Computed values

1. LiSrGa$_{4}$ [P6/mmm]: r²SCAN total magnetic moment per atom 0.00 μ_B/atom
2. LiNiCoF$_{6}$ [P4$_{2}$nm]: r²SCAN+U V/N 10.6 Å^3/atom